DFT results

We ran r2SCAN+rVV10 with HSE06 band edges on a TiW(110) [bcc (110)]/KBr(100) Schottky contact, coincidence cell 2 (remark: this method failed a lab check: a barrier's change between two metals on one substrate) and found that its electron barrier is 0.969 eV and its hole barrier is 4.55 eV. We ran r2SCAN+rVV10 with HSE06 band edges on a Ni3P(110)/LiF(100) Schottky contact (remark: this method failed a lab check: a barrier's change between two metals on one substrate) and found that its electron barrier is 6.55 eV and its hole barrier is 5.30 eV. When Sb(0001) on Ga2O3(100) (β-gallia structure) is calculated with r2SCAN+rVV10 with HSE06 band edges, the electron barrier is 0.707 eV. When a Cu3Ge(001)/ZnO(10-10) Schottky contact is calculated with r2SCAN+rVV10 with HSE06 band edges (remark: this method failed a lab check: a barrier's change between two metals on one substrate), the electron barrier is 0.225 eV and the hole barrier is 2.30 eV. When R-3m Sb(01-15) on Fm-3m CaO(100) is calculated with r2SCAN+rVV10 with HSE06 band edges (remark: this method failed a lab check: a barrier's change between two metals on one substrate), the electron barrier is 3.74 eV and the hole barrier is 1.57 eV. When a Ti6O(0001)/CdF2(111) Schottky contact is calculated with r2SCAN+rVV10 with HSE06 band edges (remark: this method failed a lab check: a barrier's change between two metals on one substrate), the electron barrier is -0.0120 eV and the hole barrier is 5.24 eV. When a Pd7Se4(100)/hexagonal GaN(11-20) Schottky contact is calculated with r2SCAN+rVV10 with HSE06 band edges (remark: this method failed a lab check: a barrier's change between two metals on one substrate), the electron barrier is 1.58 eV and the hole barrier is 1.62 eV. We ran r2SCAN+rVV10 with HSE06 band edges on corundum-structured Al2O3(11−20) with a Ta(110) overlayer and found that its electron barrier is 2.93 eV. When a LaZn5(10-10)/MgBr2(0001) Schottky contact is calculated with r2SCAN+rVV10 with HSE06 band edges (remark: this method failed a lab check: a barrier's change between two metals on one substrate), the electron barrier is 1.17 eV and the hole barrier is 4.29 eV. When Fm-3m NdTe(100) on Fm-3m CaO(100) is calculated with r2SCAN+rVV10 with HSE06 band edges (remark: this method failed a lab check: a barrier's change between two metals on one substrate; 4f levels left out), the electron barrier is 1.33 eV and the hole barrier is 3.98 eV. We ran r2SCAN+rVV10 with HSE06 band edges on Fm-3m ScSb(100) on I4/mmm Ba4Sb2O(001) (remark: this method failed a lab check: a barrier's change between two metals on one substrate) and found that its electron barrier is 0.495 eV and its hole barrier is 0.461 eV. When BP(110) with a Rh overlayer is calculated with r2SCAN with HSE06 band edges (remark: this method failed a lab check: a barrier's change between two contacts on one III–V crystal; this method failed a lab check: a barrier's change between two nitrides or other such compounds on Si or Ge), the electron barrier is 1.48 eV and the hole barrier is 0.464 eV. When a LaNi2(100)/Ar(100) Schottky contact is calculated with r2SCAN+rVV10 with HSE06 band edges (remark: this method failed a lab check: a barrier's change between two metals on one substrate), the electron barrier is 1.30 eV and the hole barrier is 9.11 eV. When an Au(111)/GdScO3(001) Schottky contact, coincidence cell 2 is calculated with r2SCAN+rVV10 with HSE06 band edges (remark: this method failed a lab check: a barrier's change between two metals on one substrate; 4f levels left out), the electron barrier is 3.74 eV and the hole barrier is 2.54 eV. We ran r2SCAN with HSE06 band edges on InAlAs2(001) with a CaSi overlayer (remark: this method failed a lab check: a barrier's change between two contacts on one III–V crystal; this method failed a lab check: a barrier's change between two nitrides or other such compounds on Si or Ge) and found that its electron barrier is 0.0952 eV and its hole barrier is 1.26 eV. We ran r2SCAN+rVV10 with HSE06 band edges on I41/amd Sn(110) on Fm-3m NaBr(100) (remark: this method failed a lab check: a barrier's change between two metals on one substrate) and found that its electron barrier is 2.83 eV and its hole barrier is 2.51 eV.